Calculated properties

V4P2O (P-6m2) by DFT-PBE → density of states within about 0.2 eV of the Fermi level 1.163 states/eV per atom
GeSi3 (R3m), -2% biaxial strain in the (0001) plane by DFT-PBEsol → computed band gap 0.2 eV
MgLa$_{2}$O$_{4}$ (I4/mmm, tetragonal), -0.8% biaxial strain in the (001) plane by DFT-PBE → mean electron mass 0.61 m_e
Pb$_{3}$ZrSn$_{2}$O$_{9}$ (P4mm, tetragonal), on the lattice of Pb3ZrTi2O9 by DFT-PBEsol → mean electron mass 0.43 m_e
Na$_{5}$F$_{3}$Cl$_{2}$ (R$\bar{3}$m, rhombohedral), at 3 GPa by DFT-PBEsol → hole mass (harmonic mean over directions) 1.131 m_e
PbHfO$_{2}$S (P4/mmm, tetragonal), at 6 GPa by PET-OMat-S (machine-learned potential) → lowest optical phonon at the zone centre (negative if imaginary) -173.0 cm⁻¹
Hf$_{3}$Zr$_{2}$CN$_{4}$ (R3m, rhombohedral) by MACE-MPA-0 (machine-learned potential) → volume 12 Å³/atom
Al$_{2}$Cu (P$\bar{3}$m1, trigonal), +2% biaxial strain in the (0001) plane, other dimensions held by DFT (LDA) → lowest optical phonon at the zone centre (negative if imaginary) 158.8 cm⁻¹